Computed values

Compound, Space group, Theory, Result
RbHgSbCl6, "P312, #149", r2SCAN+rVV10, modulus of the antimony nuclear quadrupole coupling e²Qq/h 0.879 MHz; maximum antimony nuclear quadrupole resonance (NQR) frequency 0.264 MHz; electric field gradient Vzz at Cl -9.62 ×10²¹ V/m²; ηQ(Cl) 0.66; modulus of the chlorine nuclear quadrupole coupling e²Qq/h 19.0 MHz; maximum chlorine nuclear quadrupole resonance (NQR) frequency 10.2 MHz
LaMgPt, Pnma, r2SCAN, modulus of the magnesium nuclear quadrupole coupling e²Qq/h 2.03 MHz; maximum magnesium nuclear quadrupole resonance (NQR) frequency 0.608 MHz
Y3Mg3IrCuZn, "P-6, #174", r2SCAN, modulus of the zinc nuclear quadrupole coupling e²Qq/h 7.45 MHz; maximum zinc nuclear quadrupole resonance (NQR) frequency 2.24 MHz
Hf2VFe5B2, P4/mbm, r2SCAN, modulus of the vanadium nuclear quadrupole coupling e²Qq/h 0.712 MHz; maximum vanadium nuclear quadrupole resonance (NQR) frequency 0.153 MHz; electric field gradient Vzz at B -0.05 ×10²¹ V/m²; ηQ(B) 0.82; modulus of the boron nuclear quadrupole coupling e²Qq/h 0.044 MHz; maximum boron nuclear quadrupole resonance (NQR) frequency 0.025 MHz
Pt5GaAl2, "Pbam, #55", r2SCAN, modulus of the aluminum nuclear quadrupole coupling e²Qq/h 5.00 MHz; maximum aluminum nuclear quadrupole resonance (NQR) frequency 1.46 MHz
Sc3Ta2NbC6, "C2/m, #12", r2SCAN, modulus of the niobium nuclear quadrupole coupling e²Qq/h 23.2 MHz; maximum niobium nuclear quadrupole resonance (NQR) frequency 3.87 MHz
Sc(SeH)Se, Pmn21, r2SCAN+rVV10, modulus of the hydrogen nuclear quadrupole coupling e²Qq/h 0.118 MHz; maximum hydrogen nuclear quadrupole resonance (NQR) frequency 0.088 MHz
NaCoZnH6, "P312, #149", r2SCAN, modulus of the cobalt nuclear quadrupole coupling e²Qq/h 23.9 MHz; maximum cobalt nuclear quadrupole resonance (NQR) frequency 5.12 MHz; electric field gradient Vzz at Zn 9.82 ×10²¹ V/m²; ηQ(Zn) 0.00; modulus of the zinc nuclear quadrupole coupling e²Qq/h 29.0 MHz; maximum zinc nuclear quadrupole resonance (NQR) frequency 8.69 MHz
MgB9N, R-3m, r2SCAN, modulus of the nitrogen nuclear quadrupole coupling e²Qq/h 2.28 MHz; maximum nitrogen nuclear quadrupole resonance (NQR) frequency 1.71 MHz
BaLaAuSeS2, "Cmcm, #63", r2SCAN+rVV10, modulus of the lanthanum nuclear quadrupole coupling e²Qq/h 19.5 MHz; maximum lanthanum nuclear quadrupole resonance (NQR) frequency 4.03 MHz; electric field gradient Vzz at Se -16.1 ×10²¹ V/m²; ηQ(Se) 0.56; electric field gradient Vzz at S 9.87 ×10²¹ V/m²; ηQ(S) 0.03
SrMg2Ga, "Cmcm, #63", r2SCAN, modulus of the magnesium nuclear quadrupole coupling e²Qq/h 2.93 MHz; maximum magnesium nuclear quadrupole resonance (NQR) frequency 0.872 MHz; electric field gradient Vzz at Ga -2.08 ×10²¹ V/m²; ηQ(Ga) 0.95; modulus of the gallium nuclear quadrupole coupling e²Qq/h 8.62 MHz; maximum gallium nuclear quadrupole resonance (NQR) frequency 4.92 MHz
PdGeTe4, Cmc21, r2SCAN+rVV10, modulus of the germanium nuclear quadrupole coupling e²Qq/h 48.3 MHz; maximum germanium nuclear quadrupole resonance (NQR) frequency 7.99 MHz
C19H15ClN2O, "P-1, #2", r2SCAN+rVV10, modulus of the chlorine nuclear quadrupole coupling e²Qq/h 69.2 MHz; maximum chlorine nuclear quadrupole resonance (NQR) frequency 34.6 MHz
FeWN2, "P63/mmc, #194", r2SCAN, modulus of the nitrogen nuclear quadrupole coupling e²Qq/h 0.228 MHz; maximum nitrogen nuclear quadrupole resonance (NQR) frequency 0.171 MHz
CaRu2SiC, "Cmcm, #63", r2SCAN, modulus of the ruthenium nuclear quadrupole coupling e²Qq/h 106 MHz; maximum ruthenium nuclear quadrupole resonance (NQR) frequency 29.6 MHz; electric field gradient Vzz at Si 1.71 ×10²¹ V/m²; ηQ(Si) 0.71; electric field gradient Vzz at C -3.07 ×10²¹ V/m²; ηQ(C) 0.34
Cu2NiAl, P4/mmm, r2SCAN, modulus of the nickel nuclear quadrupole coupling e²Qq/h 11.8 MHz; maximum nickel nuclear quadrupole resonance (NQR) frequency 5.92 MHz; electric field gradient Vzz at Al 0.60 ×10²¹ V/m²; ηQ(Al) 0.00; modulus of the aluminum nuclear quadrupole coupling e²Qq/h 2.13 MHz; maximum aluminum nuclear quadrupole resonance (NQR) frequency 0.638 MHz